Task: estimate the r2SCAN meta-GGA result for a neutral O interstitial in MgY2Sn9 (P4/mmm) (24-atom cell, from the pure elements).
Answer: E_form -2.55 eV

Q: What does HSE06 hybrid DFT give for a neutral Mo-site vacancy (V(Mo)) in NbMoCN (P-6m2, hexagonal) (32-atom cell, from the pure elements) (remark: doubtful: it includes the strain energy of another functional's geometry)?
A: The E_form is 4.37 eV.

Q: What does DFT (PBEsol) give for a neutral Co-on-Pt antisite (Co(Pt)) in Co4PtNi (P6/mmm, hexagonal) (36-atom cell, from the pure elements)?
A: The E_form is 0.52 eV.

Q: What does MACE-MPA-0 (machine-learned potential) give for a neutral Hf-site vacancy (V(Hf)) (10-fold site) in Hf2FeSi2 (C2/m, monoclinic) (30-atom cell, from the pure elements)?
A: The E_form is 3.70 eV.

Q: What does HSE06 hybrid DFT give for a neutral Ta-on-Nb antisite (Ta(Nb)) in HfTa4Nb2C7 (C2/m, monoclinic) (28-atom cell, from the pure elements) (remark: doubtful: it includes the strain energy of another functional's geometry)?
A: The E_form is -0.11 eV.

Q: What does BEEF-vdW give for a neutral As-on-Sc antisite (next to 4 As and 2 Se) in Sc2AsSe (P4/mmm) (32-atom cell, from the pure elements)?
A: The E_form is 4.38 eV.

Q: What does DFT (PBEsol) give for a neutral Nb-site vacancy (V(Nb)) (site 3 of 5) in Nb11W (Immm, orthorhombic) (36-atom cell, Nb-rich)?
A: The E_form is 3.42 eV.

Task: estimate the MACE-MPA-0 (machine-learned potential) result for a neutral Zn-on-Al antisite (site 2 of 2) in ZnAl4O7 (C2/c) (48-atom cell, from the pure elements).
Answer: E_form 4.94 eV

Task: estimate the r2SCAN meta-GGA result for a neutral Sc-site vacancy (V(Sc)) in Sc6AlN7 (R-3, rhombohedral) (28-atom cell, from the pure elements).
Answer: E_form 10.00 eV

Q: What does DFT (PBEsol) give for a neutral Nb vacancy in Nb2BGe (P63/mmc) (32-atom cell, from the pure elements) (remark: doubtful)?
A: The E_form is 4.85 eV.

Q: What does r2SCAN+rVV10 give for a neutral Ga vacancy (site 1 of 3) in Ga3AlN3P (Pm) (32-atom cell, from the pure elements)?
A: The E_form is 4.17 eV.

Q: What does DFT (PBEsol) give for neutral interstitial Al (Al(i)) in ScZr9Al2 (P4/mmm, tetragonal) (24-atom cell, from the pure elements)?
A: The E_form is 2.20 eV.